Calculations on Pd$_{\mathrm{Al}}$ in aluminum arsenide with r2SCAN meta-GGA (remark: this charge state isn't settled) yield a QTAIM charge of the Pd atom with the defect in the +1 charge state of -0.05 e, a QTAIM charge of the Pd atom with the defect in the 0 charge state of -0.07 e and a QTAIM charge of the Pd atom with the defect in the -1 charge state of -0.08 e. Calculations on Pd$_{\mathrm{C}}$ in diamond (carbon) with r2SCAN meta-GGA yield a QTAIM charge of the Pd atom with the defect in the +2 charge state of 0.55 e, a QTAIM charge of the Pd atom with the defect in the +1 charge state of 0.50 e and a QTAIM charge of the Pd atom with the defect in the -2 charge state of 0.28 e. With r2SCAN+rVV10, we obtain for Pd$_{\mathrm{Mo}}$ in molybdenite (molybdenum(IV) sulfide) [P6$_3$/mmc] a QTAIM charge of the Pd atom with the defect in the +1 charge state of 0.34 e and a QTAIM charge of the Pd atom with the defect in the -1 charge state of 0.35 e. Calculations on a top Pd atom (originally bonded to 4 Cl) carrying 1 TMEDA (TMEDA = tetramethylethylenediamine) on α-PdCl$_2$ (110) surface (1.55 nm² cell) with r2SCAN+rVV10 yield an atomic charge of Pd from Bader analysis of 0.73 e, a net Bader charge of all ligands of 0.52 e, an outward relaxation of the Pd atom of 1.52 angstrom, a shortest Pd-surface bond distance, d$_{min}$ of 2.34 angstrom and a number of remaining Pd–surface bonds of 2. With r2SCAN meta-GGA, we obtain for Pd$_{\mathrm{i}}$ in β-silicon nitride [P6$_3$/m] a QTAIM charge of the Pd atom with the defect in the +2 charge state of 0.71 e, a QTAIM charge of the Pd atom with the defect in the +1 charge state of 0.43 e, a QTAIM charge of the Pd atom with the defect in the 0 charge state of -0.02 e and a QTAIM charge of the Pd atom with the defect in the -2 charge state of -0.80 e. With r2SCAN meta-GGA, we obtain for Pd$_{\mathrm{i}}$ in beta-gallia a QTAIM charge of the Pd atom with the defect in the +4 charge state of 1.55 e, a QTAIM charge of the Pd atom with the defect in the +2 charge state of 0.77 e, a QTAIM charge of the Pd atom with the defect in the +1 charge state of 0.43 e and a QTAIM charge of the Pd atom with the defect in the 0 charge state of 0.00 e. Calculations on interstitial Pd in monoclinic HfO2 [P21/c] with r2SCAN meta-GGA (remark: this charge state isn't settled) yield a QTAIM charge of the Pd atom with the defect in the +3 charge state of 1.06 e. With r2SCAN meta-GGA, we obtain for Pd$_{\mathrm{Y}}$ in C-type yttrium(III) oxide (on the 8a site with 6 O neighbours at a mean 2.28 Å) a QTAIM charge of the Pd atom with the defect in the +1 charge state of 1.46 e, a QTAIM charge of the Pd atom with the defect in the 0 charge state of 1.22 e, a QTAIM charge of the Pd atom with the defect in the -1 charge state of 0.99 e, a QTAIM charge of the Pd atom with the defect in the -2 charge state of 0.53 e and a QTAIM charge of the Pd atom with the defect in the -3 charge state of -0.08 e. With r2SCAN meta-GGA, we obtain for Pd$_{\mathrm{Sn}}$ in rutile stannic oxide [P4$_2$/mnm] a QTAIM charge of the Pd atom with the defect in the +1 charge state of 1.68 e and a QTAIM charge of the Pd atom with the defect in the 0 charge state of 1.59 e. Calculations on Pd$_{\mathrm{B}}$ in hexagonal boron nitride with r2SCAN+rVV10 yield a QTAIM charge of the Pd atom with the defect in the +1 charge state of 0.99 e, a QTAIM charge of the Pd atom with the defect in the 0 charge state of 0.82 e, a QTAIM charge of the Pd atom with the defect in the -1 charge state of 0.63 e, a QTAIM charge of the Pd atom with the defect in the -2 charge state of 0.39 e and a QTAIM charge of the Pd atom with the defect in the -3 charge state of 0.13 e. Calculations on Pd$_{\mathrm{Si}}$ in quartz (silicon dioxide) [P3$_2$21] with r2SCAN meta-GGA (remark: this charge state isn't settled) yield a QTAIM charge of the Pd atom with the defect in the +1 charge state of 1.57 e and a QTAIM charge of the Pd atom with the defect in the -2 charge state of 1.07 e. With r2SCAN meta-GGA, we obtain for Pd$_{\mathrm{Zr}}$ in zirconium oxide [Pca2$_1$] (remark: this charge state isn't settled) a QTAIM charge of the Pd atom with the defect in the +2 charge state of 1.47 e and a QTAIM charge of the Pd atom with the defect in the -2 charge state of 0.94 e.